Computed values

DFT-r2SCAN predicts that NbVIrPt (Pmmm) has a DOS(E$_F$) of 0.58 per eV per atom.
DFT-r2SCAN predicts that Tl$_2$Hg(SeO$_3$)$_2$ (R-3m) has a convex hull distance ΔE$_{hull}$ of 7 meV atom⁻¹, a cohesion energy of 3.24 eV atom⁻¹, a calculated density of 7.48 g/cm^3 and a spin-orbit-corrected formation energy per atom of -0.768 eV atom⁻¹.
r²SCAN+rVV10 predicts that C12H16CuN2O8 (P-1) has a C44 of 6.3 GPa, a C55 of 19.5 GPa, a C66 of 5.6 GPa, a C14 of -5.6 GPa, a C15 of -0.3 GPa and a C16 of 1.2 GPa.
DFT-HSE06 gives ZnMnSe2 (P3m1) a calculated minimum vertical gap between the valence and conduction bands of 2.57 eV.